Computed values

Formula  Space group  Method  Remark  Result  observed
Mn2N  Pnnm  hybrid DFT (HSE06)  doubtful: it relaxed to a cell whose proportions differ from the given one's by over 8%  DOS within ~0.4 eV of E_F 0.139 states/eV per atom; spin polarisation of the electronic states near the Fermi level -25.66 %; maximum local spin moment 4.095 Bohr magnetons  Mn2N (orthorhombic, Pbcn): ordered moment 1.6 μB (for Mn, 120 K)
tetragonal Sc4HfRu  P4/mmm  DFT (r2SCAN)  -  resistivity ρ at 300 K 92.2 uOhm cm  -